Relaxed structures from a DFT study of one Hf atom on free-standing monolayer 1T-HfSe2 with two Se vacancies, one in each face and as close as they can be

They can include metastable forms and reference structures, such as a clean host or a free molecule. Learned potentials proposed many of the starting structures, and made any amorphous part.

A slab (Hf17Se30), relaxed in r2SCAN+rVV10:
47
Lattice="15.019 0 0 -7.5095 13.0068 0 0 0 17" pbc="T T F"
Se 0.966 2.728 6.764
Se 12.119 2.708 6.777
Se 10.299 5.948 6.835
Se -0.944 5.964 6.832
Se 8.402 9.145 6.776
Se -2.819 9.211 6.832
Se -4.665 12.484 6.764
Se 4.687 2.709 6.899
Se 8.427 2.703 6.94
Se 6.552 5.949 6.94
Se 2.874 5.989 6.864
Se 0.99 9.246 6.896
Se -0.888 12.504 6.864
Se 4.727 9.338 6.988
Se 2.939 12.435 6.988
Hf -0.95 1.759 8.216
Hf -6.463 11.308 8.215
Hf 2.804 1.621 8.366
Hf 0.945 4.901 8.363
Hf 12.166 4.897 8.384
Hf -0.941 8.13 8.361
Hf 10.323 8.091 8.384
Hf -2.793 11.379 8.363
Hf 6.561 1.622 8.511
Hf 10.321 1.645 8.452
Hf 4.683 4.873 8.511
Hf 8.428 4.868 8.499
Hf 2.815 8.092 8.468
Hf 6.584 8.118 8.452
Hf 0.904 11.402 8.469
Hf 4.572 11.314 8.718
Se -0.894 3.696 9.921
Se -4.758 10.387 9.92
Se 4.588 0.516 9.972
Se 2.739 3.718 9.972
Se 10.363 3.812 10.007
Se 0.913 7.023 9.963
Se -2.81 7.051 9.96
Se 8.481 7.072 10.006
Se -0.973 10.289 9.963
Se 8.454 0.546 10.053
Se 12.269 0.633 10.073
Se 6.572 3.796 10.072
Se 4.698 7.051 10.053
Se 6.681 10.312 10.073
Se 2.774 10.274 10.163
Hf 7.261 12.865 10.237

A slab (Hf17Se30), relaxed in r2SCAN+rVV10:
47
Lattice="15.019 0 0 -7.5095 13.0068 0 0 0 17" pbc="T T F"
Se 0.934 2.673 6.724
Se -4.73 12.483 6.725
Se 4.748 2.744 6.792
Se 12.102 2.708 6.757
Se -0.963 5.948 6.77
Se 2.859 5.984 6.799
Se 10.311 5.955 6.794
Se 8.394 9.131 6.758
Se -2.842 9.202 6.77
Se 0.964 9.23 6.829
Se -0.9 12.494 6.799
Se 8.432 2.704 6.851
Se 6.555 5.955 6.851
Se 4.71 9.31 6.896
Se 2.906 12.434 6.895
Hf -0.983 1.721 8.186
Hf 2.92 1.688 8.206
Hf -6.511 11.299 8.188
Hf 0.935 4.9 8.299
Hf -0.958 8.12 8.302
Hf -2.8 11.371 8.3
Hf 6.617 1.619 8.432
Hf 10.326 1.625 8.404
Hf 4.708 4.925 8.432
Hf 8.432 4.871 8.423
Hf 12.154 4.881 8.357
Hf 2.809 8.11 8.386
Hf 6.568 8.135 8.405
Hf 10.302 8.088 8.357
Hf 0.917 11.388 8.386
Hf 4.585 11.321 8.607
Se 4.588 0.534 9.871
Se -0.89 3.686 9.863
Se 2.754 3.711 9.872
Se -2.814 7.048 9.911
Se 0.906 7.015 9.895
Se -0.983 10.287 9.895
Se -4.762 10.395 9.864
Se 8.431 0.528 9.99
Se 12.228 0.627 10.012
Se 6.57 3.796 9.985
Se 10.341 3.804 9.962
Se 4.671 7.042 9.991
Se 8.463 7.057 9.962
Se 6.656 10.283 10.012
Se 2.775 10.276 10.07
Hf 7.131 12.793 10.276

A slab (Hf17Se30), relaxed in r2SCAN+rVV10:
47
Lattice="15.019 0 0 -7.5095 13.0068 0 0 0 17" pbc="T T F"
Se 12.043 2.901 6.722
Se 10.258 5.92 6.718
Se 8.531 8.97 6.706
Se 0.926 9.207 6.725
Se 4.723 9.169 6.681
Se 2.794 12.516 6.68
Se 4.721 2.729 6.795
Se 8.384 2.731 6.797
Se 2.764 5.86 6.829
Se 6.556 5.894 6.797
Se -1.051 12.475 6.824
Se -0.897 5.953 6.88
Se -2.804 9.257 6.873
Se 0.725 2.384 7.316
Se -5.082 12.457 7.296
Hf 2.795 8.085 8.24
Hf 4.465 11.251 8.19
Hf 0.889 11.387 8.239
Hf 10.251 1.686 8.269
Hf 6.588 8.036 8.267
Hf 3.097 1.79 8.417
Hf 8.488 4.902 8.424
Hf -2.934 5.113 8.432
Hf -4.552 7.913 8.425
Hf -0.944 8.13 8.356
Hf 7.29 12.887 8.364
Hf 6.657 1.639 8.456
Hf 4.746 4.949 8.459
Hf -2.735 11.312 8.546
Hf 0.914 4.986 8.557
Hf 8.887 10.551 8.635
Hf 13.573 2.426 8.668
Se 12.354 0.446 9.714
Se 6.572 10.481 9.702
Se 8.516 0.521 9.929
Se 4.71 7.119 9.93
Se 2.811 10.296 9.854
Se 4.705 0.558 10.012
Se 2.836 3.799 10.016
Se 6.588 3.804 9.984
Se 10.322 3.766 9.958
Se 8.423 7.056 9.955
Se 1.016 7.157 9.964
Se -0.81 10.315 9.961
Se -2.687 7.128 10.092
Se -0.955 4.221 10.32
Se -4.346 10.08 10.303

A slab (Hf17Se30, net moment 2 μB), relaxed in r2SCAN+rVV10:
47
Lattice="15.019 0 0 -7.5095 13.0068 0 0 0 17" pbc="T T F"
Se -4.62 12.412 6.496
Se 0.86 2.72 6.826
Se 4.76 2.726 6.795
Se -2.794 9.21 6.815
Se 8.459 9.181 6.789
Se -0.891 12.486 6.812
Se 8.487 2.717 6.913
Se 12.239 2.668 6.918
Se -0.968 5.958 6.88
Se 2.835 5.951 6.853
Se 6.541 5.984 6.909
Se 10.296 5.951 6.852
Se 0.961 9.22 6.914
Se 4.668 9.306 6.968
Se 2.869 12.444 7.011
Hf 2.781 1.447 8.156
Hf -6.301 11.414 8.267
Hf -2.878 11.448 8.33
Hf 6.499 1.629 8.404
Hf 0.979 4.871 8.396
Hf 12.136 4.988 8.415
Hf -4.721 8.201 8.362
Hf -0.996 8.151 8.38
Hf 6.603 8.157 8.436
Hf 0.785 11.398 8.443
Hf 10.262 1.643 8.522
Hf -0.961 1.867 8.507
Hf 4.698 4.807 8.466
Hf 8.429 4.893 8.47
Hf 2.771 8.023 8.464
Hf 4.403 11.217 8.715
Se 6.705 10.55 9.785
Se 12.365 0.525 9.941
Se 2.744 3.614 9.902
Se 8.432 0.537 10.035
Se 4.663 0.592 9.997
Se -0.915 3.833 10.047
Se 6.559 3.783 10.023
Se 10.322 3.831 10.025
Se 0.907 7.017 9.984
Se 4.717 7.037 9.998
Se -2.825 7.061 9.997
Se 8.456 7.097 9.999
Se -4.673 10.308 10.011
Se -1.045 10.324 9.979
Se 2.659 10.2 10.157
Hf -5.224 12.778 10.504

A slab (Hf17Se30, net moment 2 μB), relaxed in r2SCAN+rVV10:
47
Lattice="15.019 0 0 -7.5095 13.0068 0 0 0 17" pbc="T T F"
Se 5.333 3.082 6.528
Se 2.78 5.974 7.029
Se -0.948 12.431 7.029
Se 8.654 2.752 7.134
Se -0.978 5.892 7.078
Se 6.708 6.123 7.134
Se -2.899 9.218 7.078
Se 0.919 9.205 7.09
Se 10.33 5.967 7.163
Se 0.825 2.387 7.345
Se 12.237 2.626 7.268
Se 4.703 9.342 7.335
Se 8.389 9.288 7.267
Se 2.93 12.412 7.335
Se -5.032 12.532 7.345
Hf 3.407 1.969 7.649
Hf 6.658 1.719 8.509
Hf 4.816 4.91 8.509
Hf 0.924 4.842 8.598
Hf -0.956 8.122 8.597
Hf -2.858 11.39 8.599
Hf 12.177 4.91 8.726
Hf 2.764 8.02 8.653
Hf 10.339 8.095 8.726
Hf 0.816 11.395 8.653
Hf 8.485 4.902 8.767
Hf 10.273 1.617 8.859
Hf 6.534 8.092 8.859
Hf 13.89 1.757 9.047
Hf 8.462 11.154 9.044
Hf 4.382 11.204 9.151
Hf 1.727 1 9.667
Se 4.508 0.74 9.853
Se 2.892 3.538 9.852
Se 6.567 3.794 10.169
Se 0.912 6.973 10.192
Se -1.017 10.314 10.192
Se 8.316 0.557 10.263
Se 10.347 3.832 10.349
Se 4.638 6.926 10.263
Se 8.49 7.049 10.349
Se -2.77 7.075 10.271
Se -0.909 3.926 10.379
Se 2.544 10.143 10.425
Se -4.567 10.262 10.378
Se 12.175 0.479 10.471
Se 6.5 10.308 10.471

A slab (Hf17Se30, net moment 2 μB), relaxed in r2SCAN+rVV10:
47
Lattice="15.019 0 0 -7.5095 13.0068 0 0 0 17" pbc="T T F"
Se 0.902 2.766 6.495
Se 4.711 2.722 6.794
Se 12.152 2.704 6.79
Se -0.958 5.947 6.814
Se 10.277 5.905 6.849
Se 2.832 5.954 6.806
Se -4.752 12.357 6.825
Se 8.427 2.635 6.907
Se 6.569 5.955 6.909
Se -2.859 9.155 6.878
Se 0.928 9.195 6.91
Se 8.405 9.225 6.913
Se -0.965 12.45 6.852
Se 4.675 9.237 7.005
Se 2.859 12.362 6.968
Hf 2.614 1.65 8.157
Hf -0.804 1.813 8.268
Hf 0.938 4.758 8.33
Hf 10.339 1.606 8.435
Hf 4.634 4.778 8.4
Hf 12.228 4.784 8.364
Hf -0.973 8.035 8.377
Hf 2.727 7.953 8.435
Hf 10.362 7.979 8.413
Hf -2.826 11.384 8.397
Hf 6.484 1.629 8.464
Hf 8.427 4.818 8.466
Hf 6.526 8.029 8.517
Hf -6.399 11.203 8.501
Hf 0.8 11.361 8.465
Hf 4.378 11.172 8.715
Se 12.466 0.491 9.78
Se 4.475 0.535 9.901
Se 6.609 10.407 9.934
Se 8.425 0.531 9.996
Se 2.819 3.711 9.995
Se 10.346 3.739 9.998
Se -0.947 3.774 10.014
Se 6.53 3.754 10.019
Se 0.883 6.907 9.976
Se -2.834 6.997 9.995
Se 4.654 6.998 10.03
Se 8.45 6.987 10.021
Se -1.006 10.247 9.983
Se -4.674 10.258 10.044
Se 2.625 10.17 10.156
Hf 0.919 2.065 10.505

A slab (Hf17Se30, net moment 2 μB), relaxed in r2SCAN+rVV10:
47
Lattice="15.019 0 0 -7.5095 13.0068 0 0 0 17" pbc="T T F"
Se 0.564 2.624 6.449
Se 11.845 2.813 6.558
Se 2.797 5.922 6.645
Se 8.453 2.801 6.73
Se -1.169 6.003 6.658
Se 4.923 2.675 6.772
Se 6.596 6.051 6.82
Se 0.884 9.209 6.772
Se 10.181 6.038 6.886
Se 4.712 9.3 6.97
Se -2.944 9.353 6.998
Se 8.4 9.393 7.023
Se -0.997 12.354 6.991
Se 2.991 12.399 6.956
Se -4.77 12.904 7.744
Hf 13.384 1.445 8.041
Hf 0.747 4.948 8.004
Hf 4.714 4.947 8.186
Hf 12.059 4.783 8.281
Hf -1.021 8.113 8.309
Hf 2.685 8.061 8.279
Hf 10.124 1.611 8.42
Hf 0.926 11.361 8.431
Hf 6.975 1.51 8.462
Hf 8.402 4.769 8.473
Hf 6.514 8.059 8.528
Hf 10.316 8.037 8.557
Hf 1.103 1.77 8.688
Hf 8.422 11.239 8.725
Hf 4.474 11.207 8.773
Hf -2.724 11.373 8.808
Hf 4.074 1.803 8.969
Se -0.949 3.482 9.609
Se 2.601 3.777 9.731
Se 0.848 6.861 9.802
Se 6.37 3.713 9.923
Se 4.579 6.935 9.921
Se 12.141 0.523 10.039
Se 10.294 3.786 9.987
Se -2.813 6.938 9.965
Se 8.371 6.991 10.058
Se -0.833 10.106 10.068
Se 2.677 10.053 10.08
Se 8.605 0.344 10.16
Se -4.738 10.232 10.204
Se 6.518 10.293 10.164
Se 5.28 0.269 10.551
